First-principles data

LDA on r2SCAN geometries gives shear displacement of 1/3[2-1-10] across the (01-11) slip plane in MoC (P-6m2, #187) (remark: not checked against measurements) a unstable stacking fault energy (also relaxed sideways) of 2508 mJ/m².

r2SCAN predicts that shear displacement of 1/3[-1-123] across the (11-22) slip plane in BN (P6_3mc, #186) (d = 0.82 Å between the atomic planes on either side of the cut) (remark: not checked against measurements) has a unstable stacking fault energy (also relaxed sideways) of 6494 mJ/m² and a fraction of the slip at the energy's maximum (also relaxed sideways) of 0.72.

PBEsol on r2SCAN geometries predicts that shear displacement of 1/3[-1-123] across the (11-22) slip plane in GaAs (P6_3mc, #186) (d = 1.28 Å between the atomic planes on either side of the cut) (remark: not checked against measurements) has a unstable stacking fault energy (relaxed only along the normal) of 1711 mJ/m².

RPBE on r2SCAN geometries predicts that glide by [001] on the (010) slip plane of PtGe (Pnma, #62) (glide-plane interlayer distance 1.86 Å, b the shortest and c the longest cell axis) (remark: not checked against measurements) has a unstable stacking fault energy (relaxed only along the normal) of 1203 mJ/m².